Simulation summary

IGZO [P2/m], vacancy–N complex (V_Zn–N_O), cation-ordered structure, O site coordinated by 2 Ga + 2 Zn (mean distance 1.99 Å), total magnetic moment 2 μB for q = +1 and 1 μB for q = 0 by r2SCAN meta-GGA (remark: one charge is never the lowest (negative U); such barriers missed their lab check, and real ones can be far lower) -> classical capture barrier from the configuration-coordinate curves (electron capture at charge +1) 0.15 eV
aqueous Si-Si bond cleavage of SiHF-Si by HF₂⁻ plus NH₄⁺, ten-atom silicon cage capped with H, edge site, as on the (100) face (cluster model), 3 extra explicit H2O, [preassociated etchant] = 1 M, associative mechanism by LC-ωPBE-D3(BJ)/SMD//B3LYP-D4 (remark: this method missed its lab check; the change with temperature is unreliable) -> log10 of the Eyring rate per bond in s⁻¹ (80 °C, 1 mol/L of preassociated etchant) -0.5
a single Ti adatom on Au(111) under 3% of biaxial compression by r2SCAN+rVV10 (remark: not checked against measurements; the adatom is metastable, as it's lower once it enters or rearranges the surface; a lower route may have been missed) -> barrier for exchange with a surface atom 0.471 eV
fluorinated monoclinic HfO2(-111), with 18.3 F per nm², ligand transfer F* + CF3COOH → CF3COO* + HF, which hands CF3COO to a top Hf atom (originally bonded to 5 F and 3 O), 1.31 nm² cell by r2SCAN+rVV10 (remark: the starting site has a lower form; the surface is metastable, as it has a lower form) -> zero-point correction to the adsorption energy before reaction 0.05 eV
amorphous In-Ga-Zn oxide (In:Ga:Zn = 1:3:6), O atom (bonded to 2 Ga and 1 Zn; 3.63 Å from the defect) at an O vacancy holding one H (charge -1; as H on metal; the missing O was bonded to 4 Zn; nearest metals Zn at 1.6 Å, Zn at 1.8 Å, Zn at 1.8 Å, Zn at 2.3 Å and Zn at 3.1 Å) by LAK on r2SCAN geometries (remark: such values missed their lab check; a learned potential made the glass; metals trap two of the electrons, and in HSE06 such forms are almost never as stable as charge +1; the sign means little, as η is near 1) -> quadrupole coupling C_Q of ¹⁷O -4.48 MHz
bare rutile TiO2(110), reaction H2O → OH* + H* (dissociative adsorption), 1.15 nm² cell by transition-state theory on HSE06-D3(BJ)//r2SCAN+rVV10 (remark: r2SCAN+rVV10 missed its lab check on barriers; sensitive to the slab's thickness) -> log10 of the rate constant of crossing the barrier in s⁻¹ (from the adsorbed state, 100 °C) 11.1, log10 of the rate constant of crossing the barrier in s⁻¹ (from the adsorbed state, 200 °C) 11.4, log10 of the rate constant of crossing the barrier in s⁻¹ (from the adsorbed state, 300 °C) 11.6, log10 of the rate constant of crossing the barrier in s⁻¹ (from the adsorbed state, 400 °C) 11.7
(111)-oriented Si slab terminated with one H per top atom and then given 2.6 I-for-H substitutions per nm², recoil ejection of I from the surface, 4.287 eV primary knock-on atom I in the topmost position, 1 I–Si bond to the slab, directed along the normal toward vacuum, 1.15 nm² cell, 0 K, one simulation by r2SCAN molecular dynamics -> greatest force pulling the I back 2.05 eV/Å, rise of the I at the greatest force 0.85 Å, angle of its flight from the normal (as the I comes clear) 0 degrees, kinetic energy of its lateral motion (as the I comes clear) 0.00 eV, kinetic energy of the slab (as the I comes clear) 0.56 eV, largest displacement in the slab (as the I comes clear) 0.26 Å
beta-gallium oxide, Zr–Li complex (Zr_Ga–Li_Ga), charge -1, on the Ga site with 6 O at 1.94 to 2.07 Å, atom: Li with 6 O at 1.95 to 2.36 Å, part of the defect by PBEsol ΔSCF on r2SCAN geometries (remark: such values missed their lab check, which had only other elements) -> core-level Li 1s binding-energy shift (relative to Li on Ga's site at charge -2) 0.56 eV
vanadium [Im-3m], [111] tensile deformation with full transverse and shear relaxation by r2SCAN meta-GGA -> true tensile stress (at 1% tensile strain) 0.51 GPa, true tensile stress (at 2.5% tensile strain) 1.69 GPa, true tensile stress (at 5% tensile strain) 3.50 GPa, true tensile stress (at 5.6% tensile strain) 3.65 GPa, true tensile stress (at 6.2% tensile strain) 3.71 GPa, true tensile stress (at 6.9% tensile strain) 3.72 GPa
bixbyite In2O3 [Ia-3], W on In's site next to interstitial O, charge +1, C1 symmetry by r2SCAN meta-GGA -> bond length O-W (at the defect) 1.827 Å, net spin moment 0 μB
RhCl adsorbed on Rh(211) with an O precoverage of 15.0 nm⁻², slab area 1.07 × 10⁻¹⁴ cm² per cell by r2SCAN+rVV10//rev-vdW-DF2 (remark: the same calculation in rev-vdW-DF2 missed its lab check on clean surfaces; the surface itself rearranges; the layer rearranges into a higher form than its reference, and a lower one may exist; the search may have missed a lower arrangement of the layer; the slab's lower magnetic state isn't used) -> formation energy (against Rh(s), HCl(g) and H2(g)) -0.15 eV, change in adsorption energy from the clean surface (positive if weaker) 1.23 eV
Pca2₁ HfO₂ with Sr on 6.25% and Mo on 6.25% of the cation sites, stress-free, one Hf₂₈Sr₂Mo₂O₆₄ SQS, monodomain, 1 = long axis, 3 = polarization direction with fluorite as the nonpolar reference by r2SCAN meta-GGA (remark: not checked against measurements) -> elastic constant C11 266 GPa, elastic constant C22 360 GPa, elastic constant C33 363 GPa, elastic constant C23 115 GPa, elastic constant C13 76 GPa, elastic constant C12 97 GPa